First-principles data

| formula | space group | system | method | remark | electron work function [eV] |
|---|---|---|---|---|---|
| NbSSe | - | sheet | r²SCAN | doubtful | 5.80 |
| B2 CoAl | Pm-3m | (110) surface, 6.0 Å film | r²SCAN | - | 4.87 |
| CuMgAs (001) surface | P4/nmm | d_slab = 12.6 Å | RPBE | doubtful | 3.21 |
| Al5Ni3Fe2 (010) surface | C2/m | d_slab = 5.9 Å | PBEsol | doubtful | 4.86 |